DFT results

1. NaSrTa2O6 (sodium strontium tantalum oxide) (Cmmm, No. 65): GGA-PBE (remark: doubtful: it includes the strain energy of another functional's geometry) E_f -2.87 eV/atom
2. BaPtGe (barium platinum germanide) (P-6m2, No. 187): GGA-PBE E_f -0.75 eV/atom
3. TiPt2S3Se3 (P3m1, No. 156): GGA-PBEsol (remark: doubtful: it includes the strain energy of another functional's geometry) E_f -0.64 eV/atom
4. Ge2N2O (C2/m, No. 12): MACE-MPA-0 (machine-learned potential) E_f -0.51 eV/atom
5. AuGaSSe (R3m): PET-MAD-S 1.6 (machine-learned potential) (remark: doubtful: it includes the strain energy of another functional's geometry) E_f -0.35 eV/atom
6. Sc3Ga2N5 (scandium gallium nitride) (I4/mmm, No. 139): GGA-PBEsol (remark: doubtful: it includes the strain energy of another functional's geometry) E_f -1.31 eV/atom
7. Eu2HgIn intermetallic (Fm-3m, No. 225): PET-OMat-S (machine-learned potential) E_f -0.53 eV/atom
8. ZnCd2S2Se (P3m1): MACE-MPA-0 (machine-learned potential) E_f -0.68 eV/atom